Calculated properties

Calculations on the band of the Si-O stretch of OH bonded to Si (mixed with the motion of the slab's own bonds; bend of OH bonded to Si; the 2nd highest in wavenumber of 3 such; 2 modes per cell) at the reacting site after the step O-H* + HfCl4 → O-HfCl3* + HCl on α-quartz SiO2(10-10) with 7.6 vicinal silanols per nm² (1.3 nm² cell) with rev-vdW-DF2 (remark: such values missed their lab check in r2SCAN+rVV10; the product may have lower forms; less sure, as it couples to atoms that were held) yield a harmonic wavenumber (intensity-weighted mean) of 906 cm-1.